[DFT (r2SCAN)] trigonal Ag2 Dy1 O4 Tb1 [P-3m1] (remark: 4f levels left out): energy above hull (E_hull) = 3 meV/atom, calculated density = 7.51 g/cm^3
[DFT (r2SCAN)] hexagonal Ir3 Lu5 [P6_3/mcm]: plasma frequency ωp = 2.51 eV, root-mean-square Fermi velocity = 3.45 ×10⁵ m/s, λ × ρ0 = 29.5 ×10⁻¹⁶ Ω m², lowest Drude plasma frequency = 2.50 eV, maximum plasma energy ħω_p = 2.51 eV, electrical resistivity times electron mean free path (ρ·λ) for transport along the best axis = 28.0 ×10⁻¹⁶ Ω m²
[DFT (r2SCAN)] monoclinic C2 Cs2 Cu1 O6 [C2/m]: formation energy per atom = -1.6 eV per atom
[DFT (r2SCAN)] tetragonal Al1 Rh3 [I4/mmm]: plasma frequency ωp = 3.17 eV, root-mean-square Fermi velocity = 2.91 ×10⁵ m/s, λ × ρ0 = 16.9 ×10⁻¹⁶ Ω m², lowest Drude plasma frequency = 3.10 eV, maximum plasma energy ħω_p = 3.20 eV, electrical resistivity times electron mean free path (ρ·λ) for transport along the best axis = 16.5 ×10⁻¹⁶ Ω m²
[r²SCAN+rVV10] monoclinic Bi1 Hg1 Sb1 [P2_1/m]: Bi-site Vzz = 10.8 ×10²¹ V/m², electric field gradient asymmetry η at the bismuth nucleus = 0.13, magnitude of CQ(Bi) = 110 MHz, highest zero-field quadrupole resonance frequency of the Bi nuclei = 18.3 MHz, Sb-site Vzz = -5.66 ×10²¹ V/m², electric field gradient asymmetry η at the antimony nucleus = 0.76
[DFT (r2SCAN)] Mg5AgIn4 [P4/mmm]: cell volume per atom = 22 Å^3/atom
[DFT (r2SCAN)] SrCeO3 [Pnma]: cell volume per atom = 16 Å^3/atom
[DFT (r2SCAN)] tetragonal Cr1 Cu2 Rb2 S4 [P4_2/mcm]: magnitude of CQ(Cu) = 10.2 MHz, highest zero-field quadrupole resonance frequency of the Cu nuclei = 5.14 MHz, Cr-site Vzz = 0.79 ×10²¹ V/m², electric field gradient asymmetry η at the chromium nucleus = 0.00, magnitude of CQ(Cr) = 2.85 MHz, highest zero-field quadrupole resonance frequency of the Cr nuclei = 1.43 MHz
[DFT (r2SCAN)] tetragonal Au3 La2 Pt1 Zn4 [P-4m2]: bare Drude plasma energy = 4.15 eV, smallest principal value of unscreened ħω_p = 3.14 eV, first (lowest) plasmon energy = 11.13 eV, plasmonic quality factor −ε1/ε2 at 633 nm = 0.57, opaque-surface solar absorptance α_sol = 32 %, luminous transmittance T_lum for a 10 nm thin film = 30 %
[DFT (r2SCAN)] alpha-LiGaO2 [R-3m]: avg. Bader vol. (Li) = 3.0 Å^3, avg. Bader vol. (Ga) = 6.8 Å^3, avg. Bader vol. (O) = 12.7 Å^3
[r²SCAN+rVV10] orthorhombic As2 Ca1 Mg1 Ra1 [Cmc2_1]: energy above hull (E_hull) = 0.0 meV/atom, atomisation energy per atom = 3.63 eV per atom, calculated density = 5.05 g/cm^3, ΔEf with SOC = -1.262 eV per atom
[DFT (r2SCAN)] hexagonal La3 Pd1 Pt2 Sn3 [P-62m]: minimum Pd–Sn interatomic distance = 2.83 Å, minimum Pt–Sn interatomic distance = 2.96 Å, minimum La–Pt interatomic distance = 3.13 Å